Relaxed structures from a DFT study of the aqueous cleavage of the Si-O bond of Si(OH)2F-OSi(OH)3 (a cluster model of SiO2) by water (helped by H3PO4); 3 further explicit waters

They can include metastable forms and fragments. Learned potentials proposed many of the starting structures.

An intermediate (1 F, 16 H, 14 O, 1 P and 2 Si atoms, singlet), relaxed in B3LYP-D4 in a continuum of water:
34
pbc="F F F"
O -0.47 -2.087 -1.507
Si -1.501 -0.795 -1.534
O -3.06 -1.274 -1.532
O -1.179 -0.016 -2.923
O -1.225 0.156 -0.229
Si -1.996 0.463 1.362
O -1.107 -0.85 1.979
O -3.502 0.222 0.672
F -2.687 0.711 2.903
O -1.276 1.977 1.459
O 1.218 0.755 -0.17
P 2.1 -0.216 0.667
O 3.216 -0.818 -0.196
O 1.226 -1.368 1.214
O 2.787 0.59 1.792
O 2.234 -1.721 -2.303
O 1.113 2.101 2.959
O 1.43 0.794 -3.072
H -0.447 -2.629 -0.703
H -3.557 -0.845 -0.797
H -0.255 0.305 -3.074
H -1.231 -1.006 2.928
H -4.245 0.269 1.292
H -0.916 2.314 0.626
H 2.847 -1.251 -1.109
H 0.202 0.544 -0.214
H 2.082 -0.881 -2.797
H 0.26 -1.166 1.556
H 2.129 1.212 2.314
H 1.323 -1.991 -2.047
H 0.917 1.819 3.866
H 0.251 2.06 2.478
H 1.573 1.147 -2.174
H 1.747 1.475 -3.686

An intermediate (1 F, 16 H, 14 O, 1 P and 2 Si atoms, singlet), relaxed in B3LYP-D4 in a continuum of water:
34
pbc="F F F"
O 0.755 -3.45 -0.69
Si 0.262 -1.913 -0.442
O -1.347 -1.977 -0.727
O 1.063 -0.945 -1.482
O 0.488 -1.403 1.089
Si 1.683 -0.959 2.124
O 1.747 -1.558 3.658
O 2.54 0.427 1.722
F 2.853 -1.994 1.499
O 0.349 0.253 2.877
O -0.229 3.886 -0.436
P 0.275 2.422 -0.134
O 0.41 1.696 -1.423
O 1.584 2.611 0.694
O -0.723 1.734 0.871
O -2.596 0.388 -0.203
O -1.984 -1.582 -3.457
O -2.05 1.089 -2.696
H 1.703 -3.644 -0.667
H -1.886 -1.197 -0.443
H 0.863 0.023 -1.473
H 2.408 -2.255 3.789
H 3.397 0.254 1.3
H 0.637 0.823 3.61
H -0.11 0.833 2.217
H -0.377 4.459 0.338
H -1.143 1.325 -2.409
H 1.973 1.769 1.109
H -3.5 0.521 0.121
H -1.519 1.217 0.46
H -1.753 -1.867 -2.546
H -1.237 -1.866 -4.005
H -2.567 0.692 -1.159
H -1.973 0.186 -3.085
